Computed values

## Mg<sub>2</sub>CdZnSe<sub>4</sub> [I-42m, #121]
an optimally tuned hybrid with spin-orbit coupling results
calculated band gap: 3.36 eV

## PtCu3 [Pm-3m]
r²SCAN results
density: 12.81 g/cm³
energy above competing phases: -21 meV/atom
cohesive energy: 4.50 eV/atom
states at Fermi level: 0.39 per eV per atom

## BaCu2Te2 [Pnma]
HSE results
calculated least direct gap: 1.24 eV
calculated band gap with spin-orbit coupling: 1.06 eV

## (1-20)-oriented Hf<sub>4</sub>ZrC<sub>4</sub> surface [P-1, #2]
r²SCAN results
work function: 3.47 eV